Simulation summary

With r2SCAN+U, we obtain for CoO₃Pd in R3̄ an energy above hull of 48 meV/atom.
Calculations on the 197Au Mössbauer spectrum of AuFe₆Pd₅ in Immm with DFT-r2SCAN yield a quadrupole splitting (Au) of 0.52 mm/s, a field gradient Vzz (Au) of 4.91 ×10²¹ V/m² and a field gradient's asymmetry (Au) of 0.16.
Calculations on the In₀.₅₆₂₅Al₀.₄₃₇₅P₀.₃₁₂₅Sb₀.₆₈₇₅–GaP₀.₀₆₂₅Sb₀.₉₃₇₅ heterointerface, strained to GaSb (001) with HSE06 + spin-orbit coupling yield an electron barrier from the first layer into the second of -0.200 eV and a theoretical first layer's gap of 1.039 eV.
Calculations on CrMn₂Pd₉ in P4/mmm with r2SCAN + spin-orbit coupling yield a magnetic anisotropy constant of -0.097 MJ/m³ and a magnetic anisotropy energy of -0.036 meV per magnetic atom.